Simulation summary

| formula | symmetry | case | functional | remark | result |
|---|---|---|---|---|---|
| NiZr3O | Cmcm | uniaxial [100] strain of +1%, laterally clamped | PET-MAD-S 1.6 (machine-learned potential) | - | elastic strain energy 1.176 meV atom⁻¹; axial stress under uniaxial loading (tensile positive) 2.356 GPa |
| Hf2Ge | I4/mcm | +0.5% uniaxial strain along [001] | MACE-MPA-0 (machine-learned potential) | - | elastic strain energy 0.281 meV atom⁻¹; axial stress under uniaxial loading (tensile positive) 0.926 GPa |
| Li2CN2 | I4/mmm | +1% biaxial strain in (001), no Poisson relaxation | PET-OMat-S (machine-learned potential) | - | elastic strain energy 0.689 meV atom⁻¹; mean in-plane normal stress in the tension-positive convention 0.903 GPa |
| Mg2GeO4 | I-42d | +3% biaxial strain parallel to (001) | PBEsol | - | elastic strain energy 8.185 meV atom⁻¹; mean in-plane normal stress in the tension-positive convention 3.716 GPa |
| PtCu3 | P4/nmm | -1.2% biaxial strain in the (001) plane | MEAM (force field) | - | elastic strain energy 2.054 meV atom⁻¹; mean in-plane normal stress in the tension-positive convention -2.192 GPa |
| Cu2ZnSnSe4 | I-42m | +6.75% shear strain between [110] and [001] | PET-OMat-S (machine-learned potential) | - | elastic strain energy 11.33 meV atom⁻¹; shear stress 2.236 GPa |
| FeB-type MnB | Pnma | +0.75% biaxial strain in the (010) plane | SevenNet-0 (machine-learned potential) | - | elastic strain energy 0.837 meV atom⁻¹; mean in-plane normal stress in the tension-positive convention 2.115 GPa |
| Ag2GeS3 | Cmc21 | uniaxially strained by -3.6% along [010] | PBEsol | - | elastic strain energy 4.464 meV atom⁻¹; axial stress under uniaxial loading (tensile positive) -1.738 GPa |
| Cd2K2STeSe | Cm | +0.75% biaxial strain parallel to (001) | r2SCAN | - | elastic strain energy 0.240 meV atom⁻¹; mean in-plane normal stress in the tension-positive convention 0.248 GPa |
| Ni6Co2FeMn3 | Pmm2 | -1% biaxial strain parallel to (001) | MEAM (force field) | - | elastic strain energy 2.262 meV atom⁻¹; mean in-plane normal stress in the tension-positive convention -3.188 GPa |
| Ni5Ir | P-62m | +1.5% biaxial strain in (0001), no Poisson relaxation | MACE-MPA-0 (machine-learned potential) | - | elastic strain energy 8.434 meV atom⁻¹; mean in-plane normal stress in the tension-positive convention 7.431 GPa |
| C10H14O4Pt | P-1 | -1% biaxial strain in the (001) plane | rVV10 | - | elastic strain energy 0.190 meV atom⁻¹; mean in-plane normal stress in the tension-positive convention -0.326 GPa |
| Mn2CaP2 | I4/mmm | +1% biaxial strain in (001), no Poisson relaxation | PBEsol | - | elastic strain energy 2.868 meV atom⁻¹; mean in-plane normal stress in the tension-positive convention 3.021 GPa |
| SnGeSi6 | I-4 | -1.2% biaxial strain parallel to (100) | PBEsol | - | elastic strain energy 2.981 meV atom⁻¹; mean in-plane normal stress in the tension-positive convention -1.813 GPa |
| Ge3O4 | Pbam | under +2.25% shear between [100] and [010] | PBEsol | - | elastic strain energy 1.085 meV atom⁻¹; shear stress 1.208 GPa |
| wurtzite-derived Mg2PN3 | - | +2.4% biaxial strain parallel to (100) | MACE-MPA-0 (machine-learned potential) | - | elastic strain energy 10.90 meV atom⁻¹; mean in-plane normal stress in the tension-positive convention 6.484 GPa |
| Ga5N2P2As | Imm2 | +2% uniaxial strain along [010] | MACE-MPA-0 (machine-learned potential) | - | elastic strain energy 2.273 meV atom⁻¹; axial stress under uniaxial loading (tensile positive) 2.115 GPa |
| rhombohedral KNbO3 | R3m | +2.25% shear strain between [11-20] and [1-100] | r2SCAN | - | elastic strain energy 1.515 meV atom⁻¹; shear stress 1.616 GPa |
| Sn8PtNi7 | P-3m1 | uniaxially strained by -0.75% along [1-100] | CHGNet 0.3.0 (machine-learned potential) | - | elastic strain energy 0.053 meV atom⁻¹; axial stress under uniaxial loading (tensile positive) -0.118 GPa |
| SnAl2SrBa2O9 | P-3m1 | +1.5% biaxial strain parallel to (0001) | PBEsol | - | elastic strain energy 4.564 meV atom⁻¹; mean in-plane normal stress in the tension-positive convention 4.253 GPa |
| Ni2PtCoSi4 | I4mm | -2.4% biaxial strain parallel to (001) | MACE-MPA-0 (machine-learned potential) | - | elastic strain energy 10.55 meV atom⁻¹; mean in-plane normal stress in the tension-positive convention -5.888 GPa |
| Pt3S3TeSe2 | Cm | +1.6% biaxial strain parallel to (001) | PET-OMat-S (machine-learned potential) | doubtful: it relaxed to a cell whose proportions differ from the given one's by over 8% | elastic strain energy 2.514 meV atom⁻¹; mean in-plane normal stress in the tension-positive convention 1.129 GPa |
| Mg2BaSi2O7 | C2/c | +1.5% biaxial strain parallel to (001) | PET-MAD-S 1.6 (machine-learned potential) | - | elastic strain energy 1.565 meV atom⁻¹; mean in-plane normal stress in the tension-positive convention 1.233 GPa |
| C13H12N2O2 | P-1 | +2.4% biaxial strain parallel to (001) | rVV10 | - | elastic strain energy 0.399 meV atom⁻¹; mean in-plane normal stress in the tension-positive convention 0.315 GPa |